Simulation summary

KInF3 (R3, No. 146) / DFT (PBEsol) / elastic tensor component C33: 23.44 GPa / elastic tensor component C44: 11.14 GPa / Poisson's ratio (Voigt–Reuss–Hill average): 0.352 / longitudinal acoustic velocity (polycrystalline average): 3.296 km s⁻¹ / speed of sound (shear waves, polycrystal): 1.577 km s⁻¹ / elastic-constant Debye temperature TD: 198.4 K
Sc8AsP3S4 (R-3m) / DFT (PBEsol) / elastic tensor component C33: 167.3 GPa / elastic tensor component C44: 87.84 GPa / Poisson's ratio (Voigt–Reuss–Hill average): 0.227 / longitudinal acoustic velocity (polycrystalline average): 7.138 km s⁻¹ / speed of sound (shear waves, polycrystal): 4.240 km s⁻¹ / elastic-constant Debye temperature TD: 535.0 K
Cd2CoPtN (P4/mmm, No. 123) / HSE06 hybrid DFT / elastic tensor component C33: 458.1 GPa / elastic tensor component C44: 40.39 GPa / Poisson's ratio (Voigt–Reuss–Hill average): 0.376 / longitudinal acoustic velocity (polycrystalline average): 4.059 km s⁻¹ / speed of sound (shear waves, polycrystal): 1.808 km s⁻¹ / elastic-constant Debye temperature TD: 245.4 K
Cu2ScInO4 (R-3m, No. 166) / r2SCAN meta-GGA / elastic tensor component C33: 373.2 GPa / elastic tensor component C44: 19.91 GPa / Poisson's ratio (Voigt–Reuss–Hill average): 0.361 / longitudinal acoustic velocity (polycrystalline average): 6.082 km s⁻¹ / speed of sound (shear waves, polycrystal): 2.833 km s⁻¹ / elastic-constant Debye temperature TD: 402.1 K